Calculated properties

formula	space group	system	theory	result
SnGeS₂	P2₁/m	temperature: 600, bands: hse06, carriers: electrons, doping: 19	perturbation theory (r²SCAN)	high-frequency dielectric constant ε_∞ used in the AMSET calculation 11.6
PdNiO₃	C2/m	-	r²SCAN+DMFT at 600 K with no U on the anions	E(α = 5 μm⁻¹) in DMFT (insulator) 1.5 eV; DMFT solar absorptance of a 200 nm film 68 %; α_DMFT(λ = 633 nm) 15.2 per μm; DMFT reflectance at 633 nm 32 %